Computed values

Y6As5Bi (C2/m), (010)-oriented surface, 18.6 Å film by BEEF-vdW (remark: doubtful: it includes the strain energy of another functional's geometry) -> surface energy 1.42 J/m²
yttrium iron silicide (Y2Fe3Si) (P6_3/mmc), (10-10)-oriented surface, 8.8 Å film by DFT-HSE06 (remark: doubtful: it includes the strain energy of another functional's geometry) -> surface energy 1.00 J/m²
ScPdSi (Pnma), (001) surface, 7.5 Å film by r2SCAN+SOC -> surface energy 1.89 J/m²
hafnium niobium cobalt silicide (HfNbCoSi2) (C2/m), (010)-oriented surface, 3.8 Å film by DFT-PBEsol -> surface energy 2.64 J/m²
cesium rubidium yttrium selenide (CsRbY2Se4) (P-6m2), (11-20)-oriented surface, 6.3 Å film by DFT-PBEsol -> surface energy 0.61 J/m²
Hf3Mo2Pd intermetallic (Cmmm), (010)-oriented surface, 13.7 Å film by DFT (LDA) (remark: doubtful: it includes the strain energy of another functional's geometry) -> surface energy 2.93 J/m²
yttrium zinc selenide (Y6ZnSe5) (C2/m), (010)-oriented surface, 18.2 Å film by DFT (LDA) (remark: doubtful: it includes the strain energy of another functional's geometry) -> surface energy 1.07 J/m²
Ba2CdB2O6 (C2/m), (100) surface, 8.5 Å film by MACE-MPA-0 (machine-learned potential) -> surface energy 0.73 J/m²
ZrPtPd2 intermetallic (Cmcm), (001)-oriented surface, 4.6 Å film by DFT-PBEsol -> surface energy 1.86 J/m²
ScIrGa intermetallic (Pnma), (001)-oriented surface, 11.2 Å film by DFT-PBEsol -> surface energy 2.06 J/m²
La2ZnVO6 (R-3), (11-20) surface, 8.4 Å film by DFT-r2SCAN -> surface energy 1.01 J/m²
Ta4SnC2As (P-6m2), (11-20)-oriented surface, 8.1 Å film by r2SCAN+SOC (remark: doubtful: it includes the strain energy of another functional's geometry) -> surface energy 2.24 J/m²
Pd2Ag2Al intermetallic (I4/mmm), (110)-oriented surface, 4.1 Å film by DFT-r2SCAN -> surface energy 1.31 J/m²
manganese germanide (MnGe) (P6/mmm), (10-10)-oriented surface, 15.9 Å film by HISS (remark: doubtful: it includes the strain energy of another functional's geometry) -> surface energy 0.54 J/m²
CdSiN2 (Pna21), (010) surface, 10.0 Å film by DFT (LDA) -> surface energy 2.12 J/m²
palladium nickel germanide (Pd2NiGe4) (R-3m), (11-20)-oriented surface, 9.6 Å film by DFT-PBEsol -> surface energy 1.10 J/m²
Mn2ZrGe2 (I4/mmm), (100) surface, 3.8 Å film by DFT-HSE06 (remark: doubtful: it includes the strain energy of another functional's geometry) -> surface energy 1.18 J/m²
Ti2V2W3 intermetallic (R-3m), (10-11)-oriented surface, 3.7 Å film by DFT-PBEsol -> surface energy 2.90 J/m²
CaV2Ga4 intermetallic (I4/mmm), (101)-oriented surface, 8.1 Å film by HISS (remark: doubtful: it includes the strain energy of another functional's geometry) -> surface energy 1.58 J/m²
cesium aluminum telluride (CsAlTe2) (I4/mcm), (100)-oriented surface, 9.0 Å film by LAK (remark: doubtful: it includes the strain energy of another functional's geometry) -> surface energy 0.22 J/m²
MnCo4Pd intermetallic (P2/m), (110)-oriented surface, 6.6 Å film by DFT-PBEsol -> surface energy 2.47 J/m²
iron titanium silicide (FeTi2Si2) (C2/m), (010)-oriented surface, 3.7 Å film by DFT-HSE06 (remark: doubtful: it includes the strain energy of another functional's geometry) -> surface energy 2.60 J/m²
Ga2Al3 (R-3m), (10-11) surface, 5.0 Å film by DFT-PBEsol -> surface energy 0.78 J/m²
K2NiF4-type Ca2SiO4 (I4/mmm), (001)-oriented surface, 5.8 Å film by DFT (LDA) (remark: doubtful: it includes the strain energy of another functional's geometry) -> surface energy 1.01 J/m²
BaRh2Zn2 intermetallic (I4/mmm), (100)-oriented surface, 6.7 Å film by PET-OMat-S (machine-learned potential) -> surface energy 0.94 J/m²
bismuth oxide (Bi2O3) (Pbcn), (010)-oriented surface, 7.8 Å film by MACE-MPA-0 (machine-learned potential) -> surface energy 0.27 J/m²
Zr2N2O (C2/m), (010)-oriented surface, 8.5 Å film by DFT-PBEsol -> surface energy 1.23 J/m²
La5As4Bi (R-3m), (11-20)-oriented surface, 8.7 Å film by PET-OMat-S (machine-learned potential) -> surface energy 0.93 J/m²
beta-SbO2, (001)-oriented surface, 9.1 Å film by DFT-r2SCAN (remark: doubtful: it includes the strain energy of another functional's geometry) -> surface energy 1.45 J/m²
Ag2CuIn4 (C2/m), (100) surface, 11.9 Å film by DFT-PBEsol -> surface energy 0.89 J/m²
BaAl2Sn2 intermetallic (P4/nmm), (100)-oriented surface, 7.6 Å film by DFT-HSE06 (remark: doubtful: it includes the strain energy of another functional's geometry) -> surface energy 0.46 J/m²
ordered W0.75Mo0.25 (I4/mmm), (100)-oriented surface, 6.7 Å film by HSE12s (remark: doubtful: it includes the strain energy of another functional's geometry) -> surface energy 3.83 J/m²